DFT results

amorphous SiO₂ with 4.1 OH/nm², reaction O-H* + MoO2Br2 → O-MoO2Br* + HBr at a full inhibitor layer of bis(dimethylamino)dimethylsilane (bound by SiMe2(NMe2)2 + H* → SiC4H12N* + C2H7N; 2.1 per nm²), less one molecule per cell,, lateral cell area 1.45 nm², under 10 Pa of gas by transition-state theory on rev-vdW-DF2//r²SCAN+rVV10 (remark: not checked against measurements; a higher saddle may lie on the way; an unconfirmed saddle; one patch of a glass that a learned potential made; the reference layer relaxed to a lower form; the slab has a lower form; with estimated vibrations) -> Arrhenius activation energy referenced to the adsorbed state at 400 °C 0.77 eV, log10[k(400 °C)/s⁻¹] for the adsorbed precursor state reacting 7.2, log10 of the back-reaction rate constant in s⁻¹ at 400 °C 10.2, log10 of the reaction probability per impingement at T = 400 °C -6.2